Simulation summary

gas-phase reaction SnMe3Et → SnMe2Et + Me by a collision-limit estimate on ωB97M-V//PBE0-D3(BJ) (remark: not checked against measurements) => log10 of an upper bound on the high-pressure rate constant in s⁻¹ (200 °C) -14.1, log10 of an upper bound on the high-pressure rate constant in s⁻¹ (300 °C) -8.5, log10 of an upper bound on the high-pressure rate constant in s⁻¹ (400 °C) -4.5
gas-phase reaction RhCp(CO)(PF3) → RhCp(CO) + PF3 by a collision-limit estimate on ωB97M(2)//PBE0-D3(BJ) (remark: not checked against measurements; a ground state's spin is unsure) => log10 of an upper bound on the high-pressure rate constant in s⁻¹ (200 °C) -8.1, log10 of an upper bound on the high-pressure rate constant in s⁻¹ (300 °C) -3.4, log10 of an upper bound on the high-pressure rate constant in s⁻¹ (400 °C) 0.0
gas-phase reaction Ga(OH) → Ga + OH by a collision-limit estimate on ωB97M-V//PBE0-D3(BJ) (remark: not checked against measurements) => log10 of an upper bound on the high-pressure rate constant in s⁻¹ (200 °C) -34.5, log10 of an upper bound on the high-pressure rate constant in s⁻¹ (300 °C) -25.7, log10 of an upper bound on the high-pressure rate constant in s⁻¹ (400 °C) -19.6
the gas-phase reaction GaMe2(NiPr2) → GaMe2 + NiPr2 by a collision-limit estimate on ωB97M-V//PBE0-D3(BJ) (remark: not checked against measurements) => log10 of an upper bound on the high-pressure rate constant in s⁻¹ (200 °C) -15.9, log10 of an upper bound on the high-pressure rate constant in s⁻¹ (300 °C) -9.7, log10 of an upper bound on the high-pressure rate constant in s⁻¹ (400 °C) -5.3
gas-phase reaction Ge(OH)2 → Ge(OH) + OH by a collision-limit estimate on ωB97M-V//PBE0-D3(BJ) (remark: not checked against measurements) => log10 of an upper bound on the high-pressure rate constant in s⁻¹ (200 °C) -31.1, log10 of an upper bound on the high-pressure rate constant in s⁻¹ (300 °C) -22.6, log10 of an upper bound on the high-pressure rate constant in s⁻¹ (400 °C) -16.6
gas-phase reaction TiEt2 → TiEt + Et by a collision-limit estimate on CCSD(T)//PBE0-D3(BJ) (remark: not checked against measurements; a ground state's spin is unsure) => log10 of an upper bound on the high-pressure rate constant in s⁻¹ (200 °C) -9.1, log10 of an upper bound on the high-pressure rate constant in s⁻¹ (300 °C) -4.1, log10 of an upper bound on the high-pressure rate constant in s⁻¹ (400 °C) -0.6
gas-phase reaction InCl2(hfac) → InCl2 + hfac, hfac: hexafluoroacetylacetonato by a collision-limit estimate on r2SCAN-D4//PBE0-D3(BJ) (remark: not checked against measurements) => log10 of an upper bound on the high-pressure rate constant in s⁻¹ (200 °C) -18.4, log10 of an upper bound on the high-pressure rate constant in s⁻¹ (300 °C) -11.5, log10 of an upper bound on the high-pressure rate constant in s⁻¹ (400 °C) -6.7
gas-phase reaction In(Me-amd) → In + Me-amd, Me-amd: N,N'-dimethylacetamidinato by a collision-limit estimate on CCSD(T)//PBE0-D3(BJ) (remark: not checked against measurements; spin-orbit coupling is treated only roughly; the program warned about an electronic state) => log10 of an upper bound on the high-pressure rate constant in s⁻¹ (200 °C) -20.6, log10 of an upper bound on the high-pressure rate constant in s⁻¹ (300 °C) -14.2, log10 of an upper bound on the high-pressure rate constant in s⁻¹ (400 °C) -9.7